Computed values

compound  space group  functional  result
CsCoCrCl6  C2, no. 5  r2SCAN+U+rVV10  mh at 5° to [100] 5.9 m₀; hole effective mass along [010] 9.1 m₀; effective mass of holes at 5° to the ab-plane normal 25 m₀
indium sulfide (In2S3)  P6_1, no. 169  r2SCAN+rVV10  ab-plane hole mass 3.9 m₀; effective mass of holes in the c direction 2.6 m₀
KGaSi3O8 feldspar  P-1, no. 2  DFT-r2SCAN  effective mass of holes in a direction inclined at 3° to [111] 2.7 m₀; effective mass of holes in a direction inclined at 7° to [10−1] 31 m₀
Zn2TeF8  C2/m, no. 12  DFT-r2SCAN  mh* along a 0.81 m₀; hole effective mass along [010] 0.94 m₀
Ba2ZnS3  Pnma, no. 62  r2SCAN+rVV10  effective mass of holes in the c direction 1.0 m₀; mh* along a 1.3 m₀; hole effective mass along [010] 3.3 m₀
BaMg2Zr2O7  I4/mmm  DFT-r2SCAN  ab-plane hole mass 1.2 m₀
Ba(OH)Br·2H2O  P4/nmm, no. 129  r2SCAN+rVV10  ab-plane hole mass 4.8 m₀; effective mass of holes in the c direction 5.5 m₀
Ba2MnTe2F2  P-4m2, no. 115  r2SCAN+rVV10  ab-plane hole mass 1.1 m₀
NiSiSe  Pca2_1, no. 29  DFT-r2SCAN  hole effective mass along [010] 0.26 m₀; mh* along a 0.38 m₀; effective mass of holes in the c direction 0.59 m₀
RbErP2Se7  C2, no. 5  r2SCAN+rVV10  effective mass of holes in a direction inclined at 4° to [101] 0.60 m₀; hole effective mass along [010] 2.1 m₀; effective mass of holes in a direction inclined at 13° to [10−1] 11 m₀
Ag2Sc2SnS6  C2/m, no. 12  DFT-r2SCAN  [10−1] hole mass 0.56 m₀; effective mass of holes in a direction inclined at 2° to [101] 0.72 m₀; hole effective mass along [010] 1.8 m₀
CsGdMgS3  Cmcm, no. 63  r2SCAN+rVV10  mh* along a 2.1 m₀; hole effective mass along [010] 3.8 m₀; effective mass of holes in the c direction 12 m₀
C12H7N3OS  Cc, no. 9  r2SCAN+rVV10  effective hole mass along a direction tilted 5° from the c axis 4.4 m₀; hole effective mass along [010] 7.1 m₀; effective hole mass along a direction tilted 5° from the normal to the b–c plane 20 m₀
CaGeSeO6  P-31c, no. 163  DFT-r2SCAN  ab-plane hole mass 9.5 m₀; effective mass of holes in the c direction 6.6 m₀
NaOH·4H2O  C2, no. 5  r2SCAN+rVV10  hole effective mass along [010] 3.8 m₀; effective mass of holes at 19° to the ab-plane normal 28 m₀
FeCm3O6  Cmc2_1, no. 36  r2SCAN+U  mh* along a 4.7 m₀; effective mass of holes in the c direction 11 m₀
Tl2Ge2S5  C2/c  r2SCAN+rVV10  hole effective mass along [010] 1.0 m₀; effective hole mass along a direction tilted 18° from the c axis 1.6 m₀; effective hole mass along a direction tilted 18° from the normal to the b–c plane 3.1 m₀
AcCoSbO6  C2  r2SCAN+U  effective hole mass along a direction tilted 20° from the c axis 3.5 m₀; hole effective mass along [010] 5.0 m₀; effective hole mass along a direction tilted 20° from the normal to the b–c plane 12 m₀
SrCd3(CO3)4  R32, no. 155  DFT-r2SCAN  ab-plane hole mass 2.5 m₀; effective mass of holes in the c direction 6.0 m₀
K3SmNb2O8  P-3m1, no. 164  DFT-r2SCAN  ab-plane hole mass 4.9 m₀; effective mass of holes in the c direction 5.0 m₀
Pb3MgTa2O9  P-3m1, no. 164  DFT-r2SCAN  ab-plane hole mass 0.55 m₀; effective mass of holes in the c direction 0.58 m₀
Ba7Ti2Nb4O21  R-3m, no. 166  DFT-r2SCAN  ab-plane hole mass 3.2 m₀; effective mass of holes in the c direction 14 m₀
RbAuSe  Pmma  r2SCAN+rVV10  mh* along a 0.16 m₀; effective mass of holes in the c direction 1.2 m₀
Zn3AsI3  Pm, no. 6  r2SCAN+rVV10  hole effective mass along [010] 0.18 m₀; mh at 13° to [100] 2.0 m₀; effective mass of holes at 13° to the ab-plane normal 2.3 m₀
Ca3PbTe4  Pmmm, no. 47  r2SCAN+rVV10  hole effective mass along [010] 0.077 m₀; effective mass of holes in the c direction 2.6 m₀; mh* along a 2.7 m₀
monoclinic Rb2KScF6  -  DFT-r2SCAN  hole effective mass along [010] 49 m₀
Cs2MgI3Br  Immm  r2SCAN+rVV10  hole effective mass along [010] 2.8 m₀; effective mass of holes in the c direction 5.5 m₀; mh* along a 12 m₀
Rb2MoO2F4  Ama2, no. 40  DFT-r2SCAN  effective mass of holes in the c direction 4.4 m₀
NaAc3Co2O9  P321, no. 150  r2SCAN+U  ab-plane hole mass 2.6 m₀; effective mass of holes in the c direction 9.6 m₀
Ba3GeO  I4/mcm, no. 140  r2SCAN+rVV10  ab-plane hole mass 0.51 m₀; effective mass of holes in the c direction 0.12 m₀
Eu3Gd(PO4)4  Cm, no. 8  DFT-r2SCAN  hole effective mass along [010] 26 m₀; effective mass of holes in a direction inclined at 3° to [101] 26 m₀
Ir2S3  R-3c  DFT-r2SCAN  ab-plane hole mass 1.2 m₀; effective mass of holes in the c direction 0.77 m₀